Simulation summary

When tetragonal ordered Cd0.25Zn0.75Se0.25Te0.75 (P4/mmm) is calculated with PET-OMat-S (machine-learned potential), the single-crystal elastic constant C44 is 22.93 GPa.

When B2 FeCo (Pm-3m) is calculated with PBE, the single-crystal elastic constant C44 is 130.4 GPa, the largest local spin magnetic moment μ_spin is 2.769 Bohr magnetons, the Poisson's ratio (Voigt–Reuss–Hill average) is 0.293, the longitudinal sound speed in the polycrystalline material is 6.156 km s⁻¹, the aggregate shear-wave velocity V_S is 3.333 km s⁻¹ and the Debye temperature (elastic) is 491.1 K. As measured, it has an ordered moment of 2.8 μB (for Fe, ordered alloy, approximate, neutron diffraction and magnetization).

We ran EAM (force field) on NiAg (R-3m) and found that its single-crystal elastic constant C44 is 33.48 GPa, its Poisson's ratio (Voigt–Reuss–Hill average) is 0.367, its longitudinal sound speed in the polycrystalline material is 4.309 km s⁻¹, its aggregate shear-wave velocity V_S is 1.974 km s⁻¹ and its Debye temperature (elastic) is 271.2 K.

We ran PET-OMat-S (machine-learned potential) on trigonal ordered In0.5Ga0.25Al0.25P (P3m1) and found that its single-crystal elastic constant C44 is 32.41 GPa.

When trigonal Hg2MgS2Se (P3m1) is calculated with SevenNet-0 (machine-learned potential), the single-crystal elastic constant C44 is 10.26 GPa.

When trigonal PbNiS2 (P-3m1) is calculated with MACE-MPA-0 (machine-learned potential) (remark: doubtful: it relaxed to a cell whose proportions differ from the given one's by over 8%), the single-crystal elastic constant C44 is 29.33 GPa, the Poisson's ratio (Voigt–Reuss–Hill average) is 0.366, the longitudinal sound speed in the polycrystalline material is 3.629 km s⁻¹, the aggregate shear-wave velocity V_S is 1.670 km s⁻¹ and the Debye temperature (elastic) is 209.1 K.

We ran PET-OMAD-S (machine-learned potential) on PtAu (P4/mmm) and found that its single-crystal elastic constant C44 is 41.15 GPa.

When trigonal ordered Sc0.5Al0.5N (P3m1) (with the lattice vectors of InAlN2) is calculated with SevenNet-0 (machine-learned potential), the single-crystal elastic constant C44 is 50.57 GPa, the Poisson's ratio (Voigt–Reuss–Hill average) is 0.288, the longitudinal sound speed in the polycrystalline material is 8.174 km s⁻¹, the aggregate shear-wave velocity V_S is 4.462 km s⁻¹ and the Debye temperature (elastic) is 626.2 K.

We ran PET-OMat-S (machine-learned potential) on tetragonal AuNaCl2 (P4/mmm) and found that its single-crystal elastic constant C44 is 7.75 GPa, its Poisson's ratio (Voigt–Reuss–Hill average) is 0.437, its longitudinal sound speed in the polycrystalline material is 2.789 km s⁻¹, its aggregate shear-wave velocity V_S is 0.936 km s⁻¹ and its Debye temperature (elastic) is 112.5 K.

We ran PBEsol on cubic Ni (Fm-3m) and found that its single-crystal elastic constant C44 is 153.4 GPa, its largest local spin magnetic moment μ_spin is 0.659 Bohr magnetons, its aggregate shear-wave velocity V_S is 3.436 km s⁻¹ and its Debye temperature (elastic) is 523.1 K. Experimentally, it has a C44 of 122 GPa (fcc, single crystal), an ordered moment of 0.6 μB (fcc, for Ni, 0 K, neutron diffraction), a transverse speed of sound of 2.96 km/s (293 K, isotropic solid) and a Debye temperature of 441 K.

We ran PET-OMat-S (machine-learned potential) on trigonal Al3PAsSb (P3m1) and found that its single-crystal elastic constant C44 is 31.38 GPa, its Poisson's ratio (Voigt–Reuss–Hill average) is 0.261, its calculated Vickers hardness (empirical relation) is 5.364 GPa, its longitudinal sound speed in the polycrystalline material is 5.631 km s⁻¹, its aggregate shear-wave velocity V_S is 3.204 km s⁻¹ and its Debye temperature (elastic) is 364.2 K.

We ran MACE-MPA-0 (machine-learned potential) on CaHf2Pb2 (P4/nmm) and found that its single-crystal elastic constant C44 is 25.67 GPa.